First-principles data

Within r2SCAN+rVV10, KPbInCl6 in P-31c is found to have a V_zz(In) of 0.119 ×10²¹ V/m², an In-site field-gradient asymmetry parameter of 0.00, an In quadrupolar coupling constant C_Q (absolute value) of 2.22 MHz, a highest In NQR frequency of 0.370 MHz, a V_zz(Cl) of 9.81 ×10²¹ V/m² and a Cl-site field-gradient asymmetry parameter of 0.79.
C10H8N2S in P-1 was studied in r2SCAN+rVV10, where its V_zz(S) equals -22.7 ×10²¹ V/m², its S-site field-gradient asymmetry parameter equals 0.82, its S quadrupolar coupling constant C_Q (absolute value) equals 38.0 MHz and its highest S NQR frequency equals 21.0 MHz.
Zn2K3Cl2F5 in I4/mmm, tetragonal was studied in DFT (r2SCAN), where its V_zz(Zn) equals -2.44 ×10²¹ V/m², its Zn-site field-gradient asymmetry parameter equals 0.00, its Zn quadrupolar coupling constant C_Q (absolute value) equals 7.19 MHz, its highest Zn NQR frequency equals 2.16 MHz, its V_zz(Cl) equals 8.76 ×10²¹ V/m² and its Cl-site field-gradient asymmetry parameter equals 0.00.
La3SbN2 in Pmmn, orthorhombic was studied in DFT (r2SCAN), where its V_zz(Sb) equals -4.75 ×10²¹ V/m², its Sb-site field-gradient asymmetry parameter equals 0.45, its Sb quadrupolar coupling constant C_Q (absolute value) equals 62.3 MHz, its highest Sb NQR frequency equals 18.0 MHz, its V_zz(N) equals -0.91 ×10²¹ V/m² and its N-site field-gradient asymmetry parameter equals 0.71.
Sc6In2C (scandium indium carbide) in Fm-3m, cubic was studied in DFT (r2SCAN), where its V_zz(Sc) equals -5.54 ×10²¹ V/m², its Sc-site field-gradient asymmetry parameter equals 0.00, its Sc quadrupolar coupling constant C_Q (absolute value) equals 29.5 MHz, its highest Sc NQR frequency equals 6.31 MHz, its V_zz(In) equals 0.00 ×10²¹ V/m² and its V_zz(C) equals 0.00 ×10²¹ V/m².
Within r2SCAN+rVV10, RbTlTe5 (rubidium thallium telluride) in Cm, monoclinic is found to have a V_zz(Rb) of -1.84 ×10²¹ V/m², a Rb-site field-gradient asymmetry parameter of 0.24, a Rb quadrupolar coupling constant C_Q (absolute value) of 5.93 MHz, a highest Rb NQR frequency of 2.99 MHz, a V_zz(Tl) of -7.40 ×10²¹ V/m² and a Tl-site field-gradient asymmetry parameter of 0.96.
EuIn intermetallic in P4/mmm, tetragonal was studied in DFT (r2SCAN), where its V_zz(Eu) equals 1.27 ×10²¹ V/m², its Eu-site field-gradient asymmetry parameter equals 0.00, its Eu quadrupolar coupling constant C_Q (absolute value) equals 27.6 MHz, its highest Eu NQR frequency equals 8.29 MHz, its V_zz(In) equals -0.10 ×10²¹ V/m² and its In-site field-gradient asymmetry parameter equals 0.00.
ScWIr6 intermetallic in P4/mmm, tetragonal was studied in DFT (r2SCAN), where its V_zz(Sc) equals -0.12 ×10²¹ V/m², its Sc-site field-gradient asymmetry parameter equals 0.00, its Sc quadrupolar coupling constant C_Q (absolute value) equals 0.656 MHz, its highest Sc NQR frequency equals 0.140 MHz, its V_zz(W) equals 1.49 ×10²¹ V/m² and its W-site field-gradient asymmetry parameter equals 0.00.
LaZrSn intermetallic in P4/nmm, tetragonal was studied in DFT (r2SCAN), where its V_zz(La) equals -2.62 ×10²¹ V/m², its La-site field-gradient asymmetry parameter equals 0.00, its La quadrupolar coupling constant C_Q (absolute value) equals 13.1 MHz, its highest La NQR frequency equals 2.80 MHz, its V_zz(Zr) equals -1.69 ×10²¹ V/m² and its Zr-site field-gradient asymmetry parameter equals 0.00.
SrCaAu4Sn2 intermetallic in R-3m, rhombohedral was studied in DFT (r2SCAN), where its V_zz(Sr) equals -0.12 ×10²¹ V/m², its Sr-site field-gradient asymmetry parameter equals 0.00, its Sr quadrupolar coupling constant C_Q (absolute value) equals 0.859 MHz, its highest Sr NQR frequency equals 0.143 MHz, its V_zz(Ca) equals 0.16 ×10²¹ V/m² and its Ca-site field-gradient asymmetry parameter equals 0.00.
Within DFT (r2SCAN), La3Al5O12 in Ia-3d is found to have a V_zz(La) of -17.1 ×10²¹ V/m², a La-site field-gradient asymmetry parameter of 0.20, a La quadrupolar coupling constant C_Q (absolute value) of 85.4 MHz, a highest La NQR frequency of 18.2 MHz, a V_zz(O) of 4.15 ×10²¹ V/m² and an O-site field-gradient asymmetry parameter of 0.67.
Within DFT (r2SCAN), Zr6PdAu5 intermetallic in C2/m, monoclinic is found to have a V_zz(Pd) of 3.26 ×10²¹ V/m², a Pd-site field-gradient asymmetry parameter of 0.68, a Pd quadrupolar coupling constant C_Q (absolute value) of 52.0 MHz and a highest Pd NQR frequency of 14.5 MHz.
Within DFT (r2SCAN), CsUO5SeCl in P21/c, monoclinic is found to have a V_zz(Se) of -35.4 ×10²¹ V/m², a Se-site field-gradient asymmetry parameter of 0.21, a V_zz(Cl) of 4.20 ×10²¹ V/m², a Cl-site field-gradient asymmetry parameter of 0.66, a Cl quadrupolar coupling constant C_Q (absolute value) of 8.30 MHz and a highest Cl NQR frequency of 4.45 MHz.
MgMnPtO6 (magnesium manganese platinum oxide) in P-31c, trigonal was studied in DFT (r2SCAN), where its V_zz(Mg) equals 0.06 ×10²¹ V/m², its Mg-site field-gradient asymmetry parameter equals 0.00, its Mg quadrupolar coupling constant C_Q (absolute value) equals 0.285 MHz, its highest Mg NQR frequency equals 0.086 MHz, its V_zz(Mn) equals 1.18 ×10²¹ V/m² and its Mn-site field-gradient asymmetry parameter equals 0.00.
SnMoF5 in C2/c was studied in r2SCAN+U, where its V_zz(Sn) equals -15.7 ×10²¹ V/m², its Sn-site field-gradient asymmetry parameter equals 0.61, its V_zz(Mo) equals -4.42 ×10²¹ V/m², its Mo-site field-gradient asymmetry parameter equals 0.21, its Mo quadrupolar coupling constant C_Q (absolute value) equals 2.35 MHz and its highest Mo NQR frequency equals 0.699 MHz.
Within r2SCAN+U, SnMoP2O8 in C2/m, monoclinic is found to have a V_zz(P) of -3.02 ×10²¹ V/m² and a P-site field-gradient asymmetry parameter of 0.32.
Rb2SiAs2 in Ibam, orthorhombic was studied in r2SCAN+rVV10, where its V_zz(As) equals -16.5 ×10²¹ V/m², its As-site field-gradient asymmetry parameter equals 0.93, its As quadrupolar coupling constant C_Q (absolute value) equals 124 MHz and its highest As NQR frequency equals 70.4 MHz.
C14H11F2N3S in P-1 was studied in r2SCAN+rVV10, where its V_zz(S) equals -22.4 ×10²¹ V/m², its S-site field-gradient asymmetry parameter equals 0.85, its S quadrupolar coupling constant C_Q (absolute value) equals 37.6 MHz and its highest S NQR frequency equals 20.9 MHz.
Within r2SCAN+rVV10, PbCl3 (lead chloride) in Pmmn, orthorhombic is found to have a V_zz(Pb) of 6.62 ×10²¹ V/m² and a Pb-site field-gradient asymmetry parameter of 0.15.
ErCsSiS4 in P212121, orthorhombic was studied in r2SCAN+rVV10, where its V_zz(Cs) equals 7.09 ×10²¹ V/m², its Cs-site field-gradient asymmetry parameter equals 0.30, its Cs quadrupolar coupling constant C_Q (absolute value) equals 0.588 MHz, its highest Cs NQR frequency equals 0.125 MHz, its V_zz(Si) equals -1.11 ×10²¹ V/m² and its Si-site field-gradient asymmetry parameter equals 0.66.
La5Si2P2 in Cmce was studied in r2SCAN+rVV10, where its V_zz(Si) equals 2.98 ×10²¹ V/m², its Si-site field-gradient asymmetry parameter equals 0.18, its V_zz(P) equals -1.59 ×10²¹ V/m² and its P-site field-gradient asymmetry parameter equals 0.77.
Within DFT (r2SCAN), Hf2Ni6Al intermetallic in P-3m1, trigonal is found to have a V_zz(Hf) of 5.20 ×10²¹ V/m², a Hf-site field-gradient asymmetry parameter of 0.00, a Hf quadrupolar coupling constant C_Q (absolute value) of 423 MHz, a highest Hf NQR frequency of 90.7 MHz, a V_zz(Ni) of -2.27 ×10²¹ V/m² and a Ni-site field-gradient asymmetry parameter of 0.53.
Within r2SCAN+rVV10, K2BaMgSb2 in Pmc21 is found to have a V_zz(Ba) of 6.10 ×10²¹ V/m², a Ba-site field-gradient asymmetry parameter of 0.16, a Ba quadrupolar coupling constant C_Q (absolute value) of 34.8 MHz, a highest Ba NQR frequency of 17.5 MHz, a V_zz(Mg) of -0.78 ×10²¹ V/m² and a Mg-site field-gradient asymmetry parameter of 0.42.
Within r2SCAN+rVV10, Rb4ScNp3S8 (rubidium scandium neptunium sulfide) in R-3m, rhombohedral is found to have a V_zz(Sc) of 0.38 ×10²¹ V/m², a Sc-site field-gradient asymmetry parameter of 0.00, a Sc quadrupolar coupling constant C_Q (absolute value) of 2.04 MHz and a highest Sc NQR frequency of 0.437 MHz.